Calculated properties

## (10-10) face of GaN with no preadsorbed species, etch step HBr(g) → Br (on 1 Ga) + H (on 1 N) (HBr splitting its H-Br bond, starting over Ga and N), simulation box with 0.99 nm² in-plane area
r2SCAN+rVV10 results
E_HOMO (slab, before reaction, vs. vacuum): -5.88 eV
slab conduction band minimum (CBM) including surface states, relative to vacuum, before reaction: -3.96 eV
change in surface-normal dipole per cell with products adsorbed vs. the pre-reaction surface (outward positive): -0.23 e Å

## clean (110) surface of tungsten, tetrakis(dimethylamido)zirconium adsorbed on a full inhibitor layer of (dimethylamino)trimethylsilane (bound by SiMe3(NMe2) → SiC5H14N* + ½ H2; 2.0 per nm²), less one molecule per cell,, 1.48 nm² of surface per supercell
transition-state theory on optB88-vdW//r2SCAN+rVV10 results
remark: not checked against measurements; with estimated vibrations
E_a(molecular desorption, 250 °C) in the Arrhenius rate law: 1.96 eV
log10(k_des/s⁻¹) for molecular desorption at 150 °C: 0.7
log10(k_des/s⁻¹) for molecular desorption at 250 °C: 5.2
log10(k_des/s⁻¹) for molecular desorption at 350 °C: 8.2

## amorphous In-Ga-Zn-O (In:Ga:Zn = 2:1:2), Zn atom (bonded to 4 O; 3.61 Å from the defect) at interstitial H (charge -1; as H on metal; nearest metals In at 1.8 Å, In at 2.0 Å, In at 3.0 Å, Ga at 3.0 Å and Zn at 3.2 Å)
r2SCAN results
remark: not checked against measurements; a learned potential made the glass; usually not the lowest form at this charge; without the cell's charged background, about 0.2 eV higher per unit of positive charge; with the core hole its sign may differ
ΔE_B(Zn 1s, initial state) with respect to the pristine-film Zn average: -0.41 eV
ΔE_B(Zn 1s, initial state) with respect to the same site in the defect-free cell: -0.08 eV

## aqueous cleavage of the Si-N bond of SiH-NH at a corner of the cage Si4(NH)6, whose other corners bear H (a cluster model of silicon nitride) by water, 3 additional explicit water molecules, pure water, associative mechanism
B3LYP-D4/C-PCM results
remark: this method missed its lab check; ωB97M-V's Si-N barriers are far below those from measured etch rates
ΔG at 25 °C from the lower to the upper of the two points defining the ωB97M-V barrier: 70.8 kJ/mol

## zinc-blende aluminium arsenide [F-43m, cubic], hydrogen interstitial defect adjacent to an oxygen dopant on an arsenic site, charge 0, Cs symmetry, local vibrational mode: the 10th highest of 10 found about its light atoms, in a phonon gap
r2SCAN results
remark: its lab check passed, but had no case like this; further local modes may be missing
isotopic shift in harmonic frequency when the defect's ¹⁶O is replaced by ¹⁸O: -1.9 cm⁻¹

## oxygen vacancy near the a-SiO2/a-InGaZnO4 interface, 0.8 Å into the amorphous InGaZnO4 from interface 1, total charge 0, reaction: among the atoms of the O vacancy + H2, a step that breaks Ga-H, In-O, In-O, In-Si and O-H and forms Ga-H, In-O, In-O and Si-H
r2SCAN+rVV10 results
remark: one path at one site in one model; a more direct path may be much lower; not checked against measurements
transition-state energy relative to the isolated neutral site and gas-phase H2: 0.79 eV

## Ni(CH3C(O)CHC(CH2)O) adsorbed on Si-terminated NiSi2(111)
rev-vdW-DF2 results
net Bader charge of the adsorbate: -1.82 e
work-function difference between the surface with and without the adsorbate, one adsorbate per 1.15 nm²: -0.33 eV
top harmonic vibrational frequency of the adsorbed species: 3139 cm⁻¹

## dissociative (e,2e) reaction of gas-phase FCN leading to neutral CN and the F⁺ ion, parent molecule: cyanogen fluoride
CCSD(T)//ωB97X-D3(BJ) results
thermodynamic threshold (T = 0 K): 22.52 eV

## gaseous Ta(NtBu)Br, name: bromo(tert-butylimido)tantalum
ωB97M-V//ωB97X-D3(BJ) results
remark: not checked against measurements; spin-contaminated
vertical detachment energy of the anion: 1.96 eV

## tetragonal (P42/nmc) Hf0.25Zr0.75O2 with uncompensated vacancies on 3.12% of the O sites, stress-free, one quasi-random Zr24Hf8O62 cell
r2SCAN+rVV10 results
remark: not checked against measurements
mean electronic dielectric constant: 5.46

## RuCp2 adsorbed on hydroxylated monoclinic HfO2(001), with 7.6 bridging OH per nm², coverage 0.95 per nm², intact
r2SCAN+rVV10 results
remark: not checked against measurements
adsorption energy E_ads (negative = exothermic): -0.75 eV

## clean (111) surface of copper, reaction RuO4 → RuO4* (between the inhibitors) at a full inhibitor layer of trichloro(propyl)silane (bound by Si(nPr)Cl3 → SiC3H7Cl2* + Cl*; 2.0 per nm²), 1.48 nm² of surface per supercell
rev-vdW-DF2//r2SCAN+rVV10 results
remark: not checked against measurements; the inhibitors move aside, over an unknown barrier
reaction energy from the separated reactants to the adsorbed products: -2.94 eV